Calculated properties

Compound, Symmetry, Case, Theory, Remark, Result
3C-SiC, F-43m, "interstitial Au, charge +1, no free-carrier scattering, 1e20 defects/cm³", PBEsol (partly with r²SCAN force constants) + T-matrix and Boltzmann transport, "the same calculation in r2SCAN missed its lab check on dopants that give free carriers; the defect's scattering is probably a little low; from a small supercell, whose images affect the defect strongly", mean phonon-defect scattering rate (2 THz) 240 ns⁻¹; mean phonon-defect scattering rate (3 THz) 450 ns⁻¹; mean phonon-defect scattering rate (4 THz) 67 ns⁻¹; mean phonon-defect scattering rate (6 THz) 61 ns⁻¹; mean phonon-defect scattering rate (8 THz) 170 ns⁻¹; mean phonon-defect scattering rate (12 THz) 220 ns⁻¹
rhombohedral indium gallium zinc oxide (ZnInGaO4), "R3m, no. 160", "iron substitutional on indium, modeled as ordered, net defect charge +2 e, 2S = 3, defects at 1 × 10²⁶ m⁻³, scattering by free carriers omitted", r²SCAN + T-matrix and Boltzmann transport, "this method missed its lab check on dopants that give free carriers; the defect's scattering is probably a little low; leaves out scattering by the defect's spin or reorientation; the change in the bonds probably reaches beyond the atoms calculated; the real, disordered material conducts heat much less well", mean phonon-defect scattering rate (0.5 THz) 0.050 ns⁻¹; mean phonon-defect scattering rate (1 THz) 0.66 ns⁻¹; mean phonon-defect scattering rate (1.5 THz) 3.2 ns⁻¹; mean phonon-defect scattering rate (2 THz) 13 ns⁻¹; mean phonon-defect scattering rate (3 THz) 62 ns⁻¹; mean phonon-defect scattering rate (4 THz) 99 ns⁻¹
cubic diamond (carbon), -, "substitutional zinc dopant, q = -2, n_def = 1 × 10²⁰ cm⁻³, no scattering by free carriers", PBEsol (partly with r²SCAN force constants) + T-matrix and Boltzmann transport, "the same calculation in r2SCAN missed its lab check on dopants that give free carriers; from a small supercell, whose images affect the defect strongly", mean phonon-defect scattering rate (4 THz) 1.8 ns⁻¹; mean phonon-defect scattering rate (6 THz) 28 ns⁻¹; mean phonon-defect scattering rate (8 THz) 730 ns⁻¹; mean phonon-defect scattering rate (12 THz) 73 ns⁻¹; mean phonon-defect scattering rate (16 THz) 120 ns⁻¹; mean phonon-defect scattering rate (24 THz) 100 ns⁻¹
β-gallium oxide, -, "antimony substitutional on gallium, octahedral Ga site, neutral charge state, defect concentration 1 × 10²⁰ cm⁻³", HSE06 (partly with r²SCAN force constants) + T-matrix and Boltzmann transport, the same calculation in r2SCAN missed its lab check, mean phonon-defect scattering rate (1.5 THz) 18 ns⁻¹; mean phonon-defect scattering rate (2 THz) 88 ns⁻¹; mean phonon-defect scattering rate (3 THz) 73 ns⁻¹; mean phonon-defect scattering rate (4 THz) 94 ns⁻¹; mean phonon-defect scattering rate (6 THz) 70 ns⁻¹